Simulation summary

α-aluminum(III) oxide (R-3c, #167), at a temperature of 600 K by r2SCAN meta-GGA => lattice thermal conductivity 16 W/(m K), isotopically pure lattice thermal conductivity 16 W/(m K), lattice thermal conductivity in 100 nm grains 12 W/(m K), lattice thermal diffusivity 3.6 mm²/s, isochoric heat capacity 4.29 MJ/(m³ K), heat capacity weighted anharmonic linewidth percent of frequency 1.8
Ba3SrTe4 (Cmmm), at 300 K by r2SCAN+rVV10 => lattice thermal conductivity (a) 6.2 W/(m K), lattice thermal conductivity (b) 5.5 W/(m K), lattice thermal conductivity (c) 6.6 W/(m K)